DFT results

bare Rh(111), surface Rh atom (bonded to 9 Rh, and to O of the adsorbate; 0.1 Å above the adsorbate-free surface's top heavy atom) beside reacted MoOCl4 (split into Cl2MoO (on Rh) and 2 × Cl (on Rh)), coverage 1.01 per nm² by PBEsol ΔSCF on r²SCAN+rVV10 geometries (remark: its lab check passed, but had no case like this; other products may be lower) -> E_B(Rh 3d5/2) (E_F = 0, calibrated to one experimental line) 307.09 eV, Rh 3d5/2 core-level shift with respect to the substrate line -0.13 eV